Ni2P3Zr2 (space group #2), aluminum dopant on a nickel site (site 1 of 2), 1 in every 8 substituted by EV93 → DOS within ~0.4 eV of EF 0.413 states/eV per atom
Ba6PdAg5 (space group Cmmm), (100) surface, 8.4 Å film by HISS → calculated bandgap energy 0.00 eV
RuSc2Sn(110) slab (space group #123), film thickness 4.5 Å by MACE-MPA-0 (machine-learned potential) → surface formation energy 1.16 J/m2
In6S3Se2Te (space group #156), oxygen dopant on a sulfur site (site 2 of 3), 1 in every 9 substituted by DD-r2SCANH (remark: doubtful) → calculated largest energy gap near the Fermi level 0.900 eV, calculated E_LUMO − E_HOMO 0.900 eV
La2MgP2, (100)-cut slab, thickness: approx. 12 Å, indexing: ordered cell by GGA-PBEsol → DOS within ~0.2 eV of EF 0.460 states/eV per atom
Co2Sc5(001) slab (space group #15), film thickness 6.3 Å by HSE (remark: doubtful: it includes the strain energy of another functional's geometry) → surface formation energy 1.40 J/m2
Na2TiGeO5 (space group P4/nmm), neutral Ge vacancy, 36-atom cell by LDA (remark: doubtful) → calculated largest energy gap near the Fermi level 2.204 eV
BaCo4P4Y(101) slab (space group #123), film thickness 7.0 Å by HSE → work function Φ 4.34 eV
Ba2IrBiO6 (space group P-1) by MACE-MPA-0 (machine-learned potential) → cell volume per atom 15.8 Å^3/atom
Cu2O3 (copper sesquioxide) (space group #43), (010)-oriented surface, film thickness 8.9 Å by GGA-PBEsol → work function Φ 6.68 eV
CsKO (space group C2/m), neutral K-on-Cs antisite, 36-atom cell by HSE → calculated largest energy gap near the Fermi level 1.627 eV, calculated E_LUMO − E_HOMO 1.627 eV
Ga8RhSc2 (space group #123), neutral gallium vacancy (site 1 of 3), calculated in a cell of 33 atoms by GGA-PBEsol (remark: doubtful: it relaxed to a cell whose proportions differ from the given one's by over 8%) → DOS within ~0.4 eV of EF 0.326 states/eV per atom
Co7Ge6Ti4 (space group #229), silicon dopant on a germanium site, 1 in every 12 substituted by r²SCAN → substitution energy E_sub -0.68 eV
Al8Mo3 (space group #12), lithium dopant on an aluminum site (site 4 of 4), 1 in every 24 substituted by r²SCAN → substitution energy E_sub 1.15 eV
BBaPRu2 (space group #107), neutral barium vacancy, calculated in a cell of 25 atoms by LDA (remark: doubtful: the average over energy may be far from the value at the Fermi level itself, and can even change the other way) → DOS within ~0.4 eV of EF 0.467 states/eV per atom
V4AuC3 (space group P63/mmc), Ga substituting for Au, 16.7% Ga by HSE → DOS within ~0.4 eV of EF 0.404 states/eV per atom
CaAgRhH6 (space group F-43m) by mBEEF → calculated largest energy gap near the Fermi level 2.821 eV, calculated E_LUMO − E_HOMO 2.821 eV
ordered Sc0.125In0.75Al0.125N (space group #12), lead dopant on an indium site (site 2 of 3), 1 in every 12 substituted by r²SCAN → cell length a 21.33 angstrom, lattice parameter b 3.251 angstrom, unit-cell parameter c 5.630 angstrom, average distance from the impurity site to the 6 nearest atoms 2.395 angstrom, relative change in mean atomic volume 1.866 %
TiIrRhIn (space group I-4m2), Mg substituting for In, 1 in 8 by GGA-PBEsol → substitution energy E_sub -0.18 eV
Cu6Ni5Rh (space group #10) by SevenNet-l3i5 (machine-learned potential) → B0 159 GPa
ordered Sn0.25Si0.25Ge0.5(010) slab (space group #26), 14.2 Å film with H-terminated surfaces by vdW-DF2 (remark: doubtful: it includes the strain energy of another functional's geometry) → γ (relative to bulk and molecular H2) 0.370 J/m2
Pt2B, (10-11) film, about 10 Å thick, with Au for the outermost Pt by HSE → DOS within ~0.2 eV of EF 0.210 states/eV per atom
kyanite (Al2O5Si), cadmium dopant on an aluminum site (site 2 of 4), 1 in every 8 substituted by WC → total spin moment ms of the cell 1 μ_B, largest local spin magnetic moment μ_spin 0.226 μ_B
ordered In0.5Ga0.5As (space group #26), neutral gallium vacancy, 32-atom supercell, referenced to the pure elements by GGA-PBEsol → E_f 3.04 eV
MgMnSn (space group #129), cadmium dopant on a magnesium site, 1 in every 8 substituted by r²SCAN → substitution energy E_sub 0.51 eV
BCo6Ge2 (space group #189) by SevenNet-0 (machine-learned potential) → formation energy per atom -0.23 eV per atom
Br2I2Pt (space group #12), selenium dopant on a bromine site, 1 in every 10 substituted by r2SCAN+D3(BJ) → total spin moment ms of the cell 1 μ_B, largest local spin magnetic moment μ_spin 0.584 μ_B
Au12InPd3 (space group #123), neutral palladium vacancy (site 2 of 2), calculated in a cell of 32 atoms by WC → DOS within ~0.4 eV of EF 0.326 states/eV per atom
Br2Cl2Mn (space group #2), niobium dopant on a manganese site, 1 in every 6 substituted by r2SCAN+rVV10 → cell length a 6.013 angstrom, lattice parameter b 6.922 angstrom, unit-cell parameter c 6.957 angstrom, average distance from the impurity site to the 6 nearest atoms 2.434 angstrom, relative change in mean atomic volume 2.803 %
Cd2MgSe3 (space group #9) by HSE → cell volume per atom 28.1 Å^3/atom
ordered Hf0.2Zr0.8Se1.4Te0.6 (space group #156), bismuth dopant on a zirconium site (site 1 of 4), dopant: Bi, 8.33% by HSE06+D3(BJ) (remark: doubtful: the average over energy may be far from the value at the Fermi level itself, and can even change the other way) → DOS within ~0.4 eV of EF 0.140 states/eV per atom
Ca2CuP2Pd (space group #187), neutral calcium vacancy, calculated in a cell of 24 atoms by r²SCAN → DOS within ~0.4 eV of EF 0.422 states/eV per atom